First-principles data

- BiSn3S6 (P2_1/m): r²SCAN+rVV10 field gradient Vzz (Bi) 14.1 ×10²¹ V/m², field gradient's asymmetry (Bi) 0.27, quadrupole coupling size (Bi) 144 MHz, highest NQR line (Bi) 23.8 MHz
- MnCo4Zn2 (Cmmm): r2SCAN field gradient Vzz (Mn) 0.37 ×10²¹ V/m², field gradient's asymmetry (Mn) 0.12, quadrupole coupling size (Mn) 2.98 MHz, highest NQR line (Mn) 0.891 MHz, field gradient Vzz (Zn) 1.78 ×10²¹ V/m², field gradient's asymmetry (Zn) 0.20
- AuP (Imma): r2SCAN field gradient Vzz (P) -7.37 ×10²¹ V/m², field gradient's asymmetry (P) 0.50
- La3Sc2Mg3 (Immm): r2SCAN field gradient Vzz (Sc) 1.26 ×10²¹ V/m², field gradient's asymmetry (Sc) 0.36, quadrupole coupling size (Sc) 6.68 MHz, highest NQR line (Sc) 1.41 MHz
- C10H12F6NO2P (P-1): r²SCAN+rVV10 field gradient Vzz (P) -0.95 ×10²¹ V/m², field gradient's asymmetry (P) 0.07, field gradient Vzz (N) -2.97 ×10²¹ V/m², field gradient's asymmetry (N) 0.40, quadrupole coupling size (N) 1.47 MHz, highest NQR line (N) 1.25 MHz
- K3MoO3(PO4) (C2/m): r2SCAN field gradient Vzz (Mo) 10.0 ×10²¹ V/m², field gradient's asymmetry (Mo) 0.88, quadrupole coupling size (Mo) 5.34 MHz, highest NQR line (Mo) 1.44 MHz, field gradient Vzz (P) 2.86 ×10²¹ V/m², field gradient's asymmetry (P) 0.93
- Y9Al3O2 (P-3m1): r2SCAN field gradient Vzz (O) 0.01 ×10²¹ V/m²
- ordered Hf0.25Zr0.75Sb (P3m1): r2SCAN field gradient Vzz (Hf) -9.25 ×10²¹ V/m², field gradient's asymmetry (Hf) 0.00, quadrupole coupling size (Hf) 754 MHz, highest NQR line (Hf) 161 MHz
- HfTi4Mn5 (P4/mmm): r2SCAN field gradient Vzz (Hf) -10.3 ×10²¹ V/m², field gradient's asymmetry (Hf) 0.00, quadrupole coupling size (Hf) 836 MHz, highest NQR line (Hf) 179 MHz
- Ca2NiPt4Si3 (P-4m2): r2SCAN field gradient Vzz (Ca) 1.18 ×10²¹ V/m², field gradient's asymmetry (Ca) 0.22, quadrupole coupling size (Ca) 1.16 MHz, highest NQR line (Ca) 0.248 MHz, field gradient Vzz (Ni) -1.62 ×10²¹ V/m², field gradient's asymmetry (Ni) 0.00
- WRu3 (I4/mmm): r2SCAN field gradient Vzz (W) -4.69 ×10²¹ V/m², field gradient's asymmetry (W) 0.00
- CsZnSbSe3 (P2_1/m): r²SCAN+rVV10 field gradient Vzz (Cs) -6.22 ×10²¹ V/m², field gradient's asymmetry (Cs) 0.74, quadrupole coupling size (Cs) 0.516 MHz, highest NQR line (Cs) 0.104 MHz, field gradient Vzz (Zn) 1.15 ×10²¹ V/m², field gradient's asymmetry (Zn) 0.93
- MgMn6O12 (Cc): r²SCAN+U field gradient Vzz (Mg) -1.68 ×10²¹ V/m², field gradient's asymmetry (Mg) 0.04, quadrupole coupling size (Mg) 8.10 MHz, highest NQR line (Mg) 2.43 MHz
- VMnGa (P6_3/mmc): r2SCAN field gradient Vzz (V) -1.63 ×10²¹ V/m², field gradient's asymmetry (V) 0.00, quadrupole coupling size (V) 2.05 MHz, highest NQR line (V) 0.439 MHz, field gradient Vzz (Mn) 3.41 ×10²¹ V/m², field gradient's asymmetry (Mn) 0.00
- BaAgAl2Sn (I4mm): r2SCAN field gradient Vzz (Al) 1.76 ×10²¹ V/m², field gradient's asymmetry (Al) 0.93, quadrupole coupling size (Al) 6.23 MHz, highest NQR line (Al) 1.67 MHz, field gradient Vzz (Sn) -3.19 ×10²¹ V/m², field gradient's asymmetry (Sn) 0.00
- Li3TlPa2Se6 (C2/m): r²SCAN+rVV10 field gradient Vzz (Tl) 6.32 ×10²¹ V/m², field gradient's asymmetry (Tl) 0.94
- Ni8Ir2Ga (C2/m): r2SCAN field gradient Vzz (Ga) -0.79 ×10²¹ V/m², field gradient's asymmetry (Ga) 0.95, quadrupole coupling size (Ga) 3.28 MHz, highest NQR line (Ga) 1.87 MHz
- C26H34Br4Ru2 (P-1): r²SCAN+rVV10 field gradient Vzz (Ru) 8.49 ×10²¹ V/m², field gradient's asymmetry (Ru) 0.64, quadrupole coupling size (Ru) 94.5 MHz, highest NQR line (Ru) 26.5 MHz
- Ag7Zn3Al2 (P-1): r2SCAN field gradient Vzz (Al) 1.45 ×10²¹ V/m², field gradient's asymmetry (Al) 0.70, quadrupole coupling size (Al) 5.12 MHz, highest NQR line (Al) 1.42 MHz
- YMg10Ag2 (Fmmm): r2SCAN field gradient Vzz (Y) 0.64 ×10²¹ V/m², field gradient's asymmetry (Y) 0.10, field gradient Vzz (Ag) 4.08 ×10²¹ V/m², field gradient's asymmetry (Ag) 0.83
- TlAg(SeO3)2 (C2/c): r2SCAN field gradient Vzz (Tl) -5.35 ×10²¹ V/m², field gradient's asymmetry (Tl) 0.46, field gradient Vzz (Ag) 14.7 ×10²¹ V/m², field gradient's asymmetry (Ag) 0.22, field gradient Vzz (Se) -34.0 ×10²¹ V/m², field gradient's asymmetry (Se) 0.07
- Cs3Ga2F9 (P6_3/mmc): r2SCAN field gradient Vzz (Ga) 2.84 ×10²¹ V/m², field gradient's asymmetry (Ga) 0.00, quadrupole coupling size (Ga) 11.7 MHz, highest NQR line (Ga) 5.87 MHz
- Li4Tl3Pb (I4/mmm): r2SCAN field gradient Vzz (Li) 0.03 ×10²¹ V/m², field gradient Vzz (Pb) 10.2 ×10²¹ V/m², field gradient's asymmetry (Pb) 0.00
- Y3Pd2PtIn3 (P-62m): r2SCAN field gradient Vzz (Y) 1.08 ×10²¹ V/m², field gradient's asymmetry (Y) 0.66, field gradient Vzz (Pd) 14.9 ×10²¹ V/m², field gradient's asymmetry (Pd) 0.00, quadrupole coupling size (Pd) 237 MHz, highest NQR line (Pd) 71.2 MHz
- YMg2Al (P4/mmm): r2SCAN field gradient Vzz (Al) 1.96 ×10²¹ V/m², field gradient's asymmetry (Al) 0.00, quadrupole coupling size (Al) 6.96 MHz, highest NQR line (Al) 2.09 MHz
- KAgMnI4 (I-4): r²SCAN+U+rVV10 field gradient Vzz (Mn) 8.15 ×10²¹ V/m², field gradient's asymmetry (Mn) 0.00, quadrupole coupling size (Mn) 65.0 MHz, highest NQR line (Mn) 19.5 MHz, field gradient Vzz (I) 18.0 ×10²¹ V/m², field gradient's asymmetry (I) 0.85
- ThNi2Ge2 (I4/mmm): r2SCAN field gradient Vzz (Th) -4.02 ×10²¹ V/m², field gradient's asymmetry (Th) 0.00, quadrupole coupling size (Th) 302 MHz, highest NQR line (Th) 90.7 MHz, field gradient Vzz (Ni) 0.60 ×10²¹ V/m², field gradient's asymmetry (Ni) 0.00
- Ca5In2Sb6 (Pbam): r²SCAN+rVV10 field gradient Vzz (In) 6.86 ×10²¹ V/m², field gradient's asymmetry (In) 0.34, quadrupole coupling size (In) 128 MHz, highest NQR line (In) 21.1 MHz
- LaPdSn (Pnma): r2SCAN field gradient Vzz (La) 3.38 ×10²¹ V/m², field gradient's asymmetry (La) 0.10, quadrupole coupling size (La) 16.9 MHz, highest NQR line (La) 3.61 MHz, field gradient Vzz (Pd) 5.44 ×10²¹ V/m², field gradient's asymmetry (Pd) 0.42
- Hf2SnP (P6_3/mmc): r2SCAN field gradient Vzz (Hf) -3.06 ×10²¹ V/m², field gradient's asymmetry (Hf) 0.00, quadrupole coupling size (Hf) 249 MHz, highest NQR line (Hf) 53.4 MHz, field gradient Vzz (Sn) -20.0 ×10²¹ V/m², field gradient's asymmetry (Sn) 0.00
- La2Pd4ZnGe3 (P-4m2): r2SCAN field gradient Vzz (La) -2.98 ×10²¹ V/m², field gradient's asymmetry (La) 0.18, quadrupole coupling size (La) 14.8 MHz, highest NQR line (La) 3.17 MHz, field gradient Vzz (Zn) 3.27 ×10²¹ V/m², field gradient's asymmetry (Zn) 0.00
- Sr3Mg4In4 (Immm): r2SCAN field gradient Vzz (Mg) -0.57 ×10²¹ V/m², field gradient's asymmetry (Mg) 0.46, quadrupole coupling size (Mg) 2.73 MHz, highest NQR line (Mg) 0.789 MHz